DFT results

pristine Mo(110) after an uptake of 7.2 H atoms nm⁻², recoil ejection of Mo from the surface, out-of-plane outward kick to Mo, recoil energy 8.211 eV, surface bonds 10 Mo-Mo and 2 Mo-H, 1.11 Å below the highest atom, 0.84 nm² cell, T 0 K, one MD run by r²SCAN molecular dynamics -> instantaneous E_k of Mo in the surface-normal direction at 13.99 fs 7.13 eV, instantaneous E_k of Mo in the surface-normal direction at 27.19 fs 6.04 eV, instantaneous E_k of Mo in the surface-normal direction at 42.59 fs 4.81 eV, instantaneous E_k of Mo in the surface-normal direction at 60.19 fs 3.52 eV, instantaneous E_k of Mo in the surface-normal direction at 79.99 fs 2.35 eV, instantaneous E_k of Mo in the surface-normal direction at 106.39 fs 1.45 eV